Calculated properties

Formula  Space group  System  Theory  Remark  Result
Al₇ScN₈  Cm  point defect Crᵢ, ordered alloy, under the most favorable growth conditions for the defect, Δμ_Cr = 0 eV relative to the elemental phase  r²SCAN with HSE06 band edges  a lower state may be missing; not checked against measurements  E_f(q = +1, EF = E_VBM) 2.69 eV; E_f(q = 0, EF = E_VBM) 6.88 eV; E_f(q = -3, EF = E_VBM) 22.84 eV
B3 AlSb  -  point defect Fe_Al, growth conditions chosen to minimise the dopant's formation energy, chemical potentials of -0.1 eV (Fe) and -0.48 eV (Al) referenced to the elements  r²SCAN+rVV10 with HSE06 band edges  not checked against measurements  E_f(q = 0, EF = E_VBM) 1.49 eV; E_f(q = -1, EF = E_VBM) 2.26 eV; E_f(q = -2, EF = E_VBM) 3.93 eV; midgap formation energy 1.38 eV
cubic diamond (C)  -  point defect Pᵢ, under the most favourable growth conditions for the dopant, Δμ_P = 0 eV relative to the elemental phase  r²SCAN with HSE06 band edges  a lower state may be missing; not checked against measurements  E_f(q = +1, EF = E_VBM) 13.43 eV; E_f(q = 0, EF = E_VBM) 15.04 eV; E_f(q = -1, EF = E_VBM) 19.24 eV; midgap formation energy 15.04 eV
wurtzite AlN  -  point defect Si_N, growth conditions chosen to minimise the dopant's formation energy, chemical potentials of 0 eV (Si) and -3.26 eV (N) referenced to the elements  r²SCAN with HSE06 band edges  not checked against measurements  E_f(q = +2, EF = E_VBM) 1.86 eV; E_f(q = +1, EF = E_VBM) 3.61 eV; E_f(q = -1, EF = E_VBM) 9.06 eV
3C-SiC  -  point defect Sc_Si, growth conditions chosen to minimise the dopant's formation energy, chemical potentials of -1.22 eV (Sc) and -0.53 eV (Si) referenced to the elements  r²SCAN with HSE06 band edges + a polaron self-interaction correction  not checked against measurements  E_f(q = 0, EF = E_VBM) 3.75 eV
alpha-quartz GeO₂  -  point defect Ruᵢ, Δμi = 0 for all elements, relative to the elemental phases  HSE06  a lower state may be missing; a hybrid suits this metal reservoir poorly; not checked against measurements  E_f(q = 0, EF = E_VBM) 4.47 eV
monoclinic ZrO2  P21/c  interstitial C, in the growth that favours it most, with chemical potentials relative to the elements of 0 eV for C  r²SCAN with HSE06 band edges  a lower state may be missing; not checked against measurements  E_f(q = +3, EF = E_VBM) -3.01 eV; E_f(q = +2, EF = E_VBM) -1.45 eV; E_f(q = +1, EF = E_VBM) 2.00 eV; E_f(q = 0, EF = E_VBM) 5.54 eV; midgap formation energy 3.75 eV
Al₇GaN₈  Cm  point defect Zr_Al, ordered alloy, 4b site with 4 N nearest neighbors at an average distance of 1.89 Å, under the growth conditions most favorable for the defect, Δμ_Zr = -2.88 eV and Δμ_Al = -2.23 eV relative to the elemental phases  r²SCAN with HSE06 band edges  not checked against measurements  E_f(q = +1, EF = E_VBM) -1.17 eV; E_f(q = -1, EF = E_VBM) 8.69 eV; E_f(q = -2, EF = E_VBM) 13.88 eV; midgap formation energy 1.44 eV
zircon-type HfSiO₄  -  point defect Nb_Hf, growth conditions chosen to minimise the dopant's formation energy, chemical potentials of -1.35 eV (Nb) and -4.62 eV (Hf) referenced to the elements  r²SCAN with HSE06 band edges  not checked against measurements  E_f(q = +1, EF = E_VBM) -3.36 eV; E_f(q = 0, EF = E_VBM) 0.62 eV; E_f(q = -1, EF = E_VBM) 6.12 eV; midgap formation energy 0.27 eV
LiNbO3-type TaLiO₃  -  point defect C_O, growth conditions chosen to minimise the dopant's formation energy, chemical potentials of 0 eV (C) and -3.96 eV (O) referenced to the elements  r²SCAN with HSE06 band edges  not checked against measurements  E_f(q = +4, EF = E_VBM) -9.14 eV; E_f(q = +3, EF = E_VBM) -5.45 eV; E_f(q = +2, EF = E_VBM) -2.05 eV; E_f(q = +1, EF = E_VBM) 1.34 eV; E_f(q = 0, EF = E_VBM) 4.62 eV; E_f(q = -1, EF = E_VBM) 7.88 eV
GeAsSe  Pnna  point defect Pᵢ, Δμi = 0 for all elements, relative to the elemental phases  HSE06  a lower state may be missing; the guest may have taken a host atom's site; not checked against measurements  E_f(q = +3, EF = E_VBM) 0.37 eV; E_f(q = +2, EF = E_VBM) 0.59 eV
zircon (ZrSiO₄)  -  point defect La_Si, growth conditions chosen to minimise the dopant's formation energy, chemical potentials of -8.22 eV (La) and -7.11 eV (Si) referenced to the elements  r²SCAN with HSE06 band edges + a polaron self-interaction correction  not converged with the cell's size; not checked against measurements  E_f(q = 0, EF = E_VBM) 6.55 eV
Si₂ON₂  Cmc2₁  point defect Au_Si, Δμi = 0 for all elements, relative to the elemental phases  HSE06  an unsure finite-size correction; not checked against measurements  E_f(q = -5, EF = E_VBM) 32.84 eV
ferroelectric LiNbO3  R3c  Al on Nb's site, in the growth that favours it most, with chemical potentials relative to the elements of -6.7 eV for Al and -7.72 eV for Nb  r²SCAN with HSE06 band edges  not checked against measurements  E_f(q = +4, EF = E_VBM) -1.23 eV; E_f(q = +3, EF = E_VBM) -0.21 eV; E_f(q = +1, EF = E_VBM) 1.98 eV; E_f(q = -1, EF = E_VBM) 5.27 eV; E_f(q = -2, EF = E_VBM) 6.72 eV; midgap formation energy 1.69 eV
anatase TiO₂  I4₁/amd  point defect Pᵢ, under the most favourable growth conditions for the dopant, Δμ_P = 0 eV relative to the elemental phase  r²SCAN with HSE06 band edges + a hydrogenic model with r²SCAN's band mass  a lower state may be missing; not checked against measurements  E_f(q = +4, EF = E_VBM) -11.50 eV
Cu2O  Pn-3m  Sn on Cu's site, in the growth that favours it most, with chemical potentials relative to the elements of -2.47 eV for Sn and 0 eV for Cu  r²SCAN with HSE06 band edges  not converged with the cell's size; not checked against measurements  E_f(q = +1, EF = E_VBM) 1.95 eV; E_f(q = 0, EF = E_VBM) 3.44 eV; E_f(q = -1, EF = E_VBM) 5.37 eV; midgap formation energy 2.97 eV
sphalerite (ZnS)  -  point defect Sb_S, growth conditions chosen to minimise the dopant's formation energy, chemical potentials of -0.15 eV (Sb) and -1.97 eV (S) referenced to the elements  r²SCAN with HSE06 band edges + a polaron self-interaction correction  not checked against measurements  E_f(q = 0, EF = E_VBM) 1.72 eV
alpha-Al₂O₃  -  point defect Si_O, Δμi = 0 for all elements, relative to the elemental phases  HSE06  an unsure finite-size correction; not checked against measurements  E_f(q = +6, EF = E_VBM) -7.80 eV
α-GeTe  R3m  point defect Ag_Ge, growth conditions chosen to minimise the dopant's formation energy, chemical potentials of -0.12 eV (Ag) and -0.06 eV (Ge) referenced to the elements  r²SCAN+rVV10 with HSE06 band edges + a hydrogenic model with r²SCAN's band mass  not checked against measurements  E_f(q = 0, EF = E_VBM) 0.11 eV
tetragonal SnO  -  point defect Bᵢ, under the most favourable growth conditions for the dopant, Δμ_B = -2.13 eV relative to the elemental phase  r²SCAN+rVV10 with HSE06 band edges + a hydrogenic model with r²SCAN's band mass  an unsure finite-size correction; a lower state may be missing; not checked against measurements  E_f(q = 0, EF = E_VBM) 3.72 eV
tetragonal TiPbO₃  -  point defect F_O, 1b site, 1-fold coordinated by Ti, average neighbour distance 1.76 Å, at the chemical potentials giving the lowest formation energy, μ_F = -3.84 eV and μ_O = -2.69 eV referenced to the elements  r²SCAN with HSE06 band edges  not checked against measurements  E_f(q = +1, EF = E_VBM) -1.44 eV; midgap formation energy 0.09 eV
ZrHfO₄  Cmmm  point defect Pᵢ, Δμi = 0 for all elements, relative to the elemental phases  HSE06  a lower state may be missing; not checked against measurements  E_f(q = +3, EF = E_VBM) -6.80 eV; E_f(q = -1, EF = E_VBM) 8.72 eV; E_f(q = -3, EF = E_VBM) 16.76 eV; E_f(q = -4, EF = E_VBM) 21.56 eV; E_f(q = -5, EF = E_VBM) 26.45 eV
In₄AsP₃  P4̄3m  point defect Moᵢ, ordered alloy, under the most favorable growth conditions for the defect, Δμ_Mo = -0.74 eV relative to the elemental phase  r²SCAN+rVV10 with HSE06 band edges  a lower state may be missing; the defect may not keep this charge in a larger cell; an unsure finite-size correction; not checked against measurements  E_f(q = +5, EF = E_VBM) 3.41 eV
wurtzite GaN  P6₃mc  point defect Re_Ga, growth conditions chosen to minimise the dopant's formation energy, chemical potentials of 0 eV (Re) and -0.27 eV (Ga) referenced to the elements  r²SCAN with HSE06 band edges  an unsure finite-size correction; not checked against measurements  E_f(q = +4, EF = E_VBM) -0.88 eV; E_f(q = +3, EF = E_VBM) -0.66 eV